DFT results

* grain boundary diffusion of C along the Σ5 (210)[001] symmetric tilt grain boundary in fcc Au: DFT (r2SCAN) (remark: this method missed its lab check) segregation energy from its most stable site in bulk Au (negative if bound) -0.68 eV